Computed values

decomposition of surface-bound CH₃NC(CH₃)NCH to surface-bound CH₃NC(CH₃)NC and hydrogen adatom on Ru(101̄5) by harmonic transition-state theory on r2SCAN+rVV10//rev-vdW-DF2 (remark: the same calculation in rev-vdW-DF2 missed its lab check on barriers) => log10(kf/s⁻¹) at 200 °C 11.3, log10(kf/s⁻¹) at 300 °C 11.8, log10(kf/s⁻¹) at 400 °C 12.1, common logarithm of the rate constant of the back reaction in s⁻¹ per site, at 300 °C and unit coverages 5.5